compound, symmetry, case, functional, remark, result
Sn2Si4C3Ge3, "Pm, no. 6", "neutral antisite Si on the Sn sublattice (next to 1 C), simulation box of 24 atoms", AM05, -, density of states within about 0.4 eV of the Fermi energy 0.230 states/eV per atom
2H-NbTe2, P63/mmc, "neutral Te interstitial, 24-atom cell", HSE06+D3(BJ), -, density of states within about 0.4 eV of the Fermi energy 0.327 states/eV per atom
Hf5Ga6, "Cmmm, no. 65", "neutral vacant Hf site (site 1 of 3), simulation box of 44 atoms", DFT (PBEsol), -, density of states within about 0.4 eV of the Fermi energy 0.526 states/eV per atom
RuCo2Ni, "P4/mmm, no. 123", -, DFT (PBEsol), -, density of states within about 0.4 eV of the Fermi energy 1.442 states/eV per atom; spin polarisation near the Fermi level -4.22 %; isotropic shear modulus μ (Hill approximation) 127.9 GPa; Young's modulus (Voigt–Reuss–Hill average) 326.1 GPa; C11 365.9 GPa; C12 177.6 GPa
Ti3Nb2Al2C3, R3m, -, r2SCAN+D3(BJ), -, density of states within about 0.4 eV of the Fermi energy 0.325 states/eV per atom
PtAu, "P63/mmc, no. 194", "neutral antisite Au on the Pt sublattice, simulation box of 48 atoms", DFT (PBEsol), -, density of states within about 0.4 eV of the Fermi energy 0.684 states/eV per atom
Al5N4As, "Cm, no. 8", "In replacing Al (next to 4 N), 1/15 substitution", WC, -, density of states within about 0.4 eV of the Fermi energy 0.097 states/eV per atom
Cd7SnS2Se6, "Cm, no. 8", "neutral vacant Cd site (site 6 of 7), simulation box of 32 atoms", DFT (PBEsol), doubtful: it relaxed to a cell whose proportions differ from the given one's by over 8%, density of states within about 0.4 eV of the Fermi energy 0.187 states/eV per atom
Ca2PdAl3, "P63/mmc, no. 194", -, HSE03, -, density of states within about 0.4 eV of the Fermi energy 0.369 states/eV per atom
4Ha-tantalum diselenide, -, -, HSEsol, -, density of states within about 0.4 eV of the Fermi energy 0.549 states/eV per atom
MgY3Cu8, Cm, -, HISS, -, density of states within about 0.4 eV of the Fermi energy 0.456 states/eV per atom
ZrNbN2, P63mc, "neutral Zr-on-Nb antisite, 32-atom cell", HSEsol, -, density of states within about 0.4 eV of the Fermi energy 0.306 states/eV per atom
Ir3Zn2, "R-3m, no. 166", -, GAM, -, density of states within about 0.4 eV of the Fermi energy 0.770 states/eV per atom
Ta2Ru5Co, "P4/mmm, no. 123", "neutral vacant Ta site (next to 4 Co and 8 Ru), simulation box of 32 atoms", r2SCAN+rVV10, "doubtful: the cells may be in different spin or electronic states, so their differences needn't come from the stated change", density of states within about 0.4 eV of the Fermi energy 1.046 states/eV per atom; net spin magnetisation per cell 8.781 μB
Zr3Cr8Al, P3m1, "neutral Cr vacancy (site 2 of 4), 36-atom cell", mBEEF, -, density of states within about 0.4 eV of the Fermi energy 0.994 states/eV per atom
Ti3FePd12, P-6m2, "neutral B interstitial, 48-atom cell", r2SCAN+rVV10, -, density of states within about 0.4 eV of the Fermi energy 0.362 states/eV per atom; spin polarisation near the Fermi level -28.62 %; maximum local spin moment 3.619 μB
TaWCr2, "Fm-3m, no. 225", -, BEEF-vdW, -, density of states within about 0.4 eV of the Fermi energy 0.649 states/eV per atom
Sc6SbS4, "P21/m, no. 11", -, r2SCAN meta-GGA, -, density of states within about 0.4 eV of the Fermi energy 0.586 states/eV per atom
TiAl3N4, I4/mmm, "neutral Al vacancy (site 1 of 2), 40-atom cell", HSE06 hybrid DFT, -, density of states within about 0.4 eV of the Fermi energy 0.161 states/eV per atom
PtPdNi6, P4/mmm, "In substituting for Pd, 1 in 4", optPBE-vdW, -, density of states within about 0.4 eV of the Fermi energy 1.507 states/eV per atom; spin polarisation near the Fermi level -51.05 %; net spin magnetisation per cell 16.13 μB; maximum local spin moment 0.661 μB
Mn2Ni5Ge, Pbam, "Zn substituting for Ni (site 3 of 3), 1 in 20", MVS, -, density of states within about 0.4 eV of the Fermi energy 0.418 states/eV per atom; spin polarisation near the Fermi level -18.65 %; net spin magnetisation per cell 41.25 μB; maximum local spin moment 3.716 μB
Ca2Pt3CuAs4, "C222, no. 21", -, HSE06 hybrid DFT, -, density of states within about 0.4 eV of the Fermi energy 0.266 states/eV per atom
InGaNSb, Pmn21, "Si substituting for N, 1 in 8", r2SCAN-L, -, density of states within about 0.4 eV of the Fermi energy 0.112 states/eV per atom
Cs2OsCl4Br2, I4/mmm, "neutral Os vacancy, 36-atom cell", AM05, -, density of states within about 0.4 eV of the Fermi energy 0.803 states/eV per atom; spin polarisation near the Fermi level -8.31 %; net spin magnetisation per cell 7.905 μB; maximum local spin moment 1.867 μB
TiPt3Se8, P-3m1, "neutral Pt vacancy (site 2 of 2), 36-atom cell", rVV10, -, density of states within about 0.4 eV of the Fermi energy 0.424 states/eV per atom
SrCa2Pt8Pd, "C2/m, no. 12", -, r2SCAN+SOC, -, density of states within about 0.4 eV of the Fermi energy 0.588 states/eV per atom
MgAg4Al2, "R-3m, no. 166", "In replacing Mg, 1/4 substitution", HSE06 hybrid DFT, -, density of states within about 0.4 eV of the Fermi energy 0.261 states/eV per atom
Ga4N3P, "R3m, no. 160", "neutral vacant P site, simulation box of 32 atoms", rev-vdW-DF2, -, density of states within about 0.4 eV of the Fermi energy 0.137 states/eV per atom
In4GaAlSb6, C2, "Sn substituting for In (site 1 of 4), 1 in 12", r2SCAN meta-GGA, -, density of states within about 0.4 eV of the Fermi energy 0.385 states/eV per atom
SrZn3Sb3, "R-3, no. 148", "Pb replacing Sb, 1/12 substitution", DFT (PBEsol), -, density of states within about 0.4 eV of the Fermi energy 0.349 states/eV per atom
Ta2TiO6, "C2/m, no. 12", "N replacing O (site 4 of 5), dopant: N, 4.17%", DFT (PBEsol), -, density of states within about 0.4 eV of the Fermi energy 0.464 states/eV per atom; spin polarisation near the Fermi level 5.22 %; net spin magnetisation per cell 1.307 μB; maximum local spin moment 0.556 μB
Ba2SrIrO6, "C2/m, no. 12", -, DFT (PBEsol), -, density of states within about 0.4 eV of the Fermi energy 0.363 states/eV per atom; spin polarisation near the Fermi level 47.09 %; maximum local spin moment 1.457 μB